RbIF [I4/mmm], (001) surface, 10.3 Å film by HISS+SOC => calculated electronic band gap 0.00 eV
Ti3Pd2PtIn3 [P-62m] by r²SCAN => calculated electronic band gap 0.00 eV
PbBrI [Pnma, no. 62] by HSEsol => calculated electronic band gap 3.30 eV
PtPd2Al [I4/mcm], (101) surface, 11.1 Å film by HSE06 => calculated electronic band gap 0.00 eV
YNiAl4Ge2 [R-3m, no. 166], (11-20) facet, 6.1 Å film by r²SCAN => calculated electronic band gap 0.00 eV
avogadrite (KBF4), (010) facet, 8.2 Å film by HSE06 => calculated electronic band gap 9.28 eV
ordered Cd0.8Zn0.2S [Imm2, no. 44], (100) facet, 4.0 Å film by HSE06 => calculated electronic band gap 3.23 eV
WRu2Al [P4/mmm, no. 123] by r²SCAN => calculated electronic band gap 0.00 eV
Ag4Au5Cu [P2/m] by HSE06 => calculated electronic band gap 0.00 eV
SnZrBr6 [C2/m, no. 12] by GW (G0W0@r²SCAN) => calculated electronic band gap 3.18 eV
WPt3 [Pmmn], (100) surface, 4.5 Å film by optB88-vdW => calculated electronic band gap 0.00 eV
SrVAlS4 [P4/nbm, no. 125] by PBEsol+DMFT => calculated electronic band gap 0.81 eV
Zr6Mn7 [R-3m, no. 166], (10-11) facet, 8.4 Å film by HISS => calculated electronic band gap 0.00 eV
Ta8Co [I4/mmm, no. 139], (110) facet, 13.5 Å film by HISS => calculated electronic band gap 0.00 eV
Sr2Pt3Zn6 [P-62m, no. 189], (10-10) facet, 20.0 Å film by HSE06 => calculated electronic band gap 0.00 eV
BaPt2Ga2, slab cut parallel to the (100) plane, about 9 Å thick by r²SCAN => calculated electronic band gap 0.00 eV
Ta3WMo2 [Cmmm, no. 65], (100) facet, 11.5 Å film by HSEsol+SOC => calculated electronic band gap 0.00 eV
MnFeNiGa [F-43m, no. 216] by LDA => calculated electronic band gap 0.00 eV
Ge2BiSbS2Te3 [Cm, no. 8] by HSE06 => calculated electronic band gap 0.74 eV
YScPd2, slab cut parallel to the (110) plane, about 7 Å thick, with Pt for the outermost Pd by r²SCAN => calculated electronic band gap 0.00 eV
WAs2 [C2/m, no. 12], (010) facet, 6.6 Å film by LDA => calculated electronic band gap 0.00 eV
Ag4Cu5 [P-1, no. 2], (001) facet, 17.5 Å film by EV93 => calculated electronic band gap 0.00 eV
infinite-layer BaCuO2 by r²SCAN => calculated electronic band gap 0.00 eV
BaIr [P63/mmc], (11-20) surface, 10.9 Å film by vdW-DF3-opt2 => calculated electronic band gap 0.00 eV